According to HSE06 hybrid DFT, threefold-coordinated F next to Y in 2 nm HfO2 on 1.4 nm SiO2 with a +0.2 V dipole has a binding energy of 0.541 eV.